## As2LaNi3 in C2/m
r²SCAN results
electrons per atom (filled shells, La 5d): 2.3
band centre from the Fermi level (filled shells, La 5d): -2.85 eV
electrons per atom (filled shells, La 4f): 0.2
band centre from the Fermi level (filled shells, La 4f): -1.93 eV
electrons per atom (filled shells, Ni 3d): 8.9
band centre from the Fermi level (filled shells, Ni 3d): -1.92 eV

## ZnNi(CN)4 (zinc tetracyanonickelate) in P4_2/mcm
r²SCAN results
electrons per atom (filled shells, N 2p): 3.8
band centre from the valence band top (filled shells, N 2p): -3.73 eV

## Fe2TiO4 (iron orthotitanate) in C2/c
r²SCAN+U results
electrons per atom (filled shells, Fe 3d): 6.2
band centre from the valence band top (filled shells, Fe 3d): -3.85 eV
electrons per atom (filled shells, Ti 3d): 1.9
band centre from the valence band top (filled shells, Ti 3d): -5.39 eV
electrons per atom (filled shells, O 2p): 5.1
band centre from the valence band top (filled shells, O 2p): -4.74 eV

## BaIn2Rh2 in I4/mmm
r²SCAN results
electrons per atom (filled shells, In 5p): 2.2
band centre from the Fermi level (filled shells, In 5p): -2.50 eV

## Ba2InSi in Amm2
r²SCAN results
electrons per atom (filled shells, Ba 5p): 6.0
band centre from the Fermi level (filled shells, Ba 5p): -14.06 eV
electrons per atom (filled shells, In 5s): 1.5
band centre from the Fermi level (filled shells, In 5s): -5.24 eV
electrons per atom (filled shells, In 5p): 2.7
band centre from the Fermi level (filled shells, In 5p): -1.75 eV

## C14H9O10S2Yb in P-1
r²SCAN+rVV10 results
electrons per atom (filled shells, C 2p): 2.8
band centre from the valence band top (filled shells, C 2p): -4.66 eV
electrons per atom (filled shells, O 2p): 4.8
band centre from the valence band top (filled shells, O 2p): -3.14 eV
electrons per atom (filled shells, S 3p): 1.5
band centre from the valence band top (filled shells, S 3p): -6.90 eV

## HfAu2Zn3 in P6/mmm
r²SCAN results
electrons per atom (filled shells, Hf 5d): 3.4
band centre from the Fermi level (filled shells, Hf 5d): -2.61 eV
electrons per atom (filled shells, Au 5d): 9.6
band centre from the Fermi level (filled shells, Au 5d): -5.90 eV
electrons per atom (filled shells, Zn 3d): 10
band centre from the Fermi level (filled shells, Zn 3d): -7.99 eV

## (NH4)2HgCl4·H2O in Pbam
r²SCAN+rVV10 results
electrons per atom (filled shells, N 2p): 4.2
band centre from the valence band top (filled shells, N 2p): -7.47 eV
electrons per atom (filled shells, H 1s): 0.4
band centre from the valence band top (filled shells, H 1s): -7.48 eV
electrons per atom (filled shells, Hg 5d): 9.9
band centre from the valence band top (filled shells, Hg 5d): -5.14 eV

## CaCu2Sc in P4/mmm
r²SCAN results
electrons per atom (filled shells, Sc 3d): 2.1
band centre from the Fermi level (filled shells, Sc 3d): -1.84 eV
electrons per atom (filled shells, Cu 3d): 9.7
band centre from the Fermi level (filled shells, Cu 3d): -3.17 eV

## Mg8PtIn5 in I-4m2
r²SCAN results
electrons per atom (filled shells, Pt 5d): 9.4
band centre from the Fermi level (filled shells, Pt 5d): -3.63 eV
electrons per atom (filled shells, In 5s): 1.5
band centre from the Fermi level (filled shells, In 5s): -5.59 eV
electrons per atom (filled shells, In 5p): 2.9
band centre from the Fermi level (filled shells, In 5p): -2.83 eV

## C40H24N6O8Zn2 in P-1
r²SCAN+rVV10 results
electrons per atom (filled shells, C 2p): 2.7
band centre from the valence band top (filled shells, C 2p): -4.79 eV
electrons per atom (filled shells, O 2p): 4.8
band centre from the valence band top (filled shells, O 2p): -3.25 eV

## Li2O4Rb2Sn in C2/m
r²SCAN results
electrons per atom (filled shells, Rb 4p): 5.9
band centre from the valence band top (filled shells, Rb 4p): -10.16 eV
electrons per atom (filled shells, Sn 5s): 0.8
band centre from the valence band top (filled shells, Sn 5s): -5.58 eV
electrons per atom (filled shells, Sn 5p): 1.0
band centre from the valence band top (filled shells, Sn 5p): -3.03 eV

## Ag3Ga2Sr2 in Cmcm
r²SCAN results
electrons per atom (filled shells, Ag 4d): 9.8
band centre from the Fermi level (filled shells, Ag 4d): -5.20 eV
electrons per atom (filled shells, Ga 4s): 1.4
band centre from the Fermi level (filled shells, Ga 4s): -6.11 eV
electrons per atom (filled shells, Ga 4p): 2.6
band centre from the Fermi level (filled shells, Ga 4p): -2.45 eV

## Se3SnU in P2_1/m
r²SCAN+rVV10 results
electrons per atom (filled shells, Se 4p): 4.4
band centre from the valence band top (filled shells, Se 4p): -2.90 eV

## Ca5Ga2Pd in I4/mcm
r²SCAN results
electrons per atom (filled shells, Pd 4d): 9.7
band centre from the Fermi level (filled shells, Pd 4d): -2.47 eV
electrons per atom (filled shells, Ga 4s): 1.5
band centre from the Fermi level (filled shells, Ga 4s): -5.84 eV
electrons per atom (filled shells, Ga 4p): 3.2
band centre from the Fermi level (filled shells, Ga 4p): -1.33 eV

## Na3TlTh2Te6 in C2/m
r²SCAN+rVV10 results
electrons per atom (filled shells, Te 5s): 1.7
band centre from the valence band top (filled shells, Te 5s): -10.64 eV
electrons per atom (filled shells, Te 5p): 4.6
band centre from the valence band top (filled shells, Te 5p): -2.19 eV